Compound  System  Method  Remark  Result
free-standing Hf0.5Zr0.5O2 slab (parent phase: tetragonal P42/nmc, orientation: (001), cation layers: 6)  top and bottom each with 2 extra O as peroxide per 26 Å² cell, alternating atomic layers of Hf and Zr, (hkl) in the 3.6 × 3.6 × 5.2 Å setting  one-shot HSE06 on r2SCAN+rVV10 orbitals and geometries  not checked against measurements; it may have no barrier to the lower form; only metastable  surface energy σ (mean of both faces, relative to the crystal and free O2 at 0 K) 1.95 J/m2; E_rel w.r.t. monoclinic P21/c bulk and O2(g) at 0 K 645.7 meV per cation
free-standing ZrO2 slab (parent phase: tetragonal P42/nmc, orientation: (001), cation layers: 6)  Miller indices refer to a 3.6 × 3.6 × 5.2 Å cell, 2×1 supercell, clean surfaces  r2SCAN+rVV10  not checked against measurements; it may have no barrier to the lower form; only metastable  surface energy σ (mean of both faces) 1.65 J/m2; excess energy over the monoclinic bulk crystal (space group P21/c) 503.9 meV per cation; E − E_min (E_min: lowest energy found for this film) 5 meV per cation; absolute vacuum-level difference between the two surfaces 0.00 eV